Calculated properties

r2SCAN gives B_{i} in fcc aluminium (ground-state configuration along the migration path) (remark: the same calculation in PBEsol missed its lab check) a one third of the trace of the isotropic elastic dipole tensor, Tr(P)/3 (positive if the defect expands the lattice) of 6.3 eV.